Calculated properties

At the LAK level, MgFeO2 [P4/mmm] (remark: doubtful: it includes the strain energy of another functional's geometry) shows an energy of mixing from FeO and MgO in the Fm-3m structure of 59.95 meV/atom.